DFT results

Within QSGW, ZnBeS2 (space group Pmn21) is found to have a calculated band gap of 5.0 eV.